First-principles data

compound & case & method & remark & common logarithm of the fraction of sites occupied by the intact molecule at equilibrium at 250 °C, disregarding reactions \\
\hline
($\bar{1}$11) facet of monoclinic HfO$_2$ bearing 2.3 terminal and 6.9 bridging chlorine atoms per square nanometer & tetrakis(dimethylamido)hafnium adsorbed, surface cell area 1.31 nm², p = 10 Pa & transition-state theory on HSE06-D3(BJ)//r²SCAN+rVV10 & not checked against measurements; includes the strain of a crowded layer & -7.4 \\
SiO$_2$(101) (α-cristobalite, 4.9 Si-H/nm²) & Mo(CO)6 adsorbed, surface cell area 1.63 nm², p = 10 Pa & transition-state theory on rev-vdW-DF2//r²SCAN+rVV10 & not checked against measurements & -10.3 \\